DFT results

Q: What does rev-vdW-DF2 give for the band of the Si-O stretch of OH bonded to Si (mixed with the motion of the slab's own bonds; the lower in wavenumber of 2 such; 2 modes per cell) at the reacting site after the step O-SiMe3* + SiCl4 → O-SiCl3* + SiMe3Cl (earlier: SiMe3(NMe2) binds at O-H and loses NMe2 as HNMe2) on hydroxylated (101) face of α-cristobalite SiO$_2$ with 4.9 OH nm⁻² present as single silanols (cell area 1.6 nm²) (remark: such values missed their lab check in r2SCAN+rVV10; the product may have lower forms)?
A: The intensity-weighted mean harmonic frequency is 915 1/cm.